At the CCSD(T)//ωB97X-D3(BJ) level, e + TaO₂Cl → O + TaOCl+ + 2e (dissociative ionization, gas phase) (remark: not checked against measurements) shows a thermochemical threshold at 0 K of 14.89 eV. According to r2SCAN+rVV10, the reaction HfCl4 → HfCl3* + Cl* (dissociative adsorption) on Mo(110)-(2×1)-O surface (0.5 ML, threefold hollow sites) (slab model with a 1.12 nm² lateral cell) (remark: other bonds change too) has a net Bader charge of the reacting Mo atom at the saddle point of 0.48 e, a net Bader charge of the reacting O atom at the saddle point of -1.22 e, a net Bader charge of the reacting Hf atom at the saddle point of 2.47 e and a net Bader charge of the reacting Cl atom at the saddle point of -0.63 e. At the PBEsol on HSE06 geometries level, the titanium-vacancy pair (Ti_Si–V_Si) in 4H-carborundum (P6₃mc) (4H polytype, charge -3, spin 1/2, on the hexagonal site of Si and the quasi-cubic site of Si, about C1 symmetry, nucleus: C with 4 Si at 1.88 to 1.91 Å, 2.91 Å from the atom with the most spin) shows an A_iso(¹³C) of 10.7 MHz, an axial component b of the carbon-13 hyperfine tensor (A∥ = a + 2b) of 5.67 MHz and an integrated spin magnetization in the atom's Voronoi volume of 0.050 electrons. At the rev-vdW-DF2 level, the reaction CHNH* → CH* + NH* on Mo/N-terminated β-Mo2N(001) (remark: this method missed its lab check) shows an activation energy from the adsorbed reactant of 1.71 eV. At the r²SCAN level, lithium substituting for aluminum in wurtzite aluminium nitride (net charge -2 e) shows a mean Bader charge on 3 N atoms at 2.0 Å from the defect centre of -2.35 e, a q_Bader(N) for one atom 2.1 Å from the defect center of -2.36 e, a mean Bader charge on 6 Al atoms at 3.0 Å from the defect centre of 2.40 e and a mean Bader charge on 6 Al atoms at 3.1 Å from the defect centre of 2.40 e. At the B2GP-PLYP-D3(BJ)//ωB97X-D3(BJ) level, the gas-phase dissociation Rh(Me-amd)2 → Rh(Me-amd) + Me-amd (Me-amd: N,N'-dimethylacetamidinato) (remark: not checked against measurements; a ground state's spin is unsure; spin-contaminated) shows a bond strength (BDE, 0 K) of 4.22 eV. At the r2SCAN molecular dynamics level, one impact of a neutral 15 eV Ar atom on rearranged form of amorphous SiO2 with F (incident along the normal, aimed at a point 0.1 Å from the highest Si atom, on a line that passes 0.89 Å from F 0.8 Å above the top and 0.10 Å from Si 0.4 Å below the top, slab at 0 K, depths below the host's highest atom, negative above it) (remark: one trajectory, not a mean; a learned potential made the glass) shows a projectile nearest-neighbour distance after 89.9 fs of 3.02 Å and a projectile nearest-neighbour distance after 110.9 fs of 3.44 Å. According to transition-state theory on RPBE with PBEsol's prefactor, a ruthenium adatom on iridium (110) (remark: the same calculation in r2SCAN+rVV10 missed its lab check on barriers; functionals disagree on its spin) has a single-path hopping rate in the most favourable direction at 25 °C of 0.41 s⁻¹, a single-path hopping rate in the most favourable direction at 100 °C of 130 s⁻¹, a single-path hopping rate in the most favourable direction at 250 °C of 92000 s⁻¹ and a single-path hopping rate in the most favourable direction at 400 °C of 3.5e+06 s⁻¹. At the r2SCAN+rVV10 level, a Si dangling bond (backed by three O) near the interface of SiO2 on Si0.5Ge0.5(001) strained to Si (3.6 Å into the amorphous SiO2 from interface 2, total charge 0, reaction: Si• + H2O → Si-OH + H) (remark: one path at one site in one model; an end point may not be fully relaxed; not checked against measurements) shows an apparent activation energy relative to the separated neutral dangling bond and gas-phase H₂O of -0.08 eV and a final-state energy relative to the isolated neutral dangling bond and gas-phase H₂O of -0.84 eV. At the PBEsol on r2SCAN geometries level, an excess Rh atom in non-crystalline W₄N (largest-void insertion with ionic relaxation, mean of the per-site values) (remark: not checked against measurements; a learned potential made the glass) shows an E_sol (ref. bulk Rh) of 0.33 eV. According to r²SCAN, an In atom (bonded to 5 O at 2.05 to 2.24 Å) in In₂O₃ with an amorphous structure (quenched structure 1, no defects) (remark: such values missed their lab check, which had only other elements; a learned potential made the glass) has a nuclear quadrupole interaction constant C_Q(¹¹⁵In) of -277 MHz and an EFG asymmetry parameter η of 0.56. At the PBEsol ΔSCF on HSE06 geometries level, a Si atom (bonded to 3 O at 1.58 to 1.59 Å and 1 F at 1.67 Å; bonded to the added F; 3.5 Å into the amorphous SiO2 from the interface) at an O vacancy with added F (charge +1; 1.8 Å into the amorphous SiO2 from the interface) in a stack of SiO₂/Si₀.₇₅Ge₀.₂₅(001) stack with the Si₀.₇₅Ge₀.₂₅ coherently strained to silicon (remark: atoms' shifts narrowly missed their lab check; one small model of the interface; the alloy is an ordered stand-in; a final state kept from drawing electrons into an empty level; the frozen core made Si's shifts 12% too large in test molecules; includes this model's interface dipole) shows a Si 2p XPS chemical shift relative to the average binding energy inside defect-free Si₀.₇₅Ge₀.₂₅ of 4.98 eV, an initial-state contribution to the Si 2p core-level shift relative to the mean line position inside defect-free Si₀.₇₅Ge₀.₂₅ of 2.82 eV and a ΔEB(Si 2p), final-state component, referred to the average line inside the Si₀.₇₅Ge₀.₂₅ in the defect-free structure of 2.16 eV.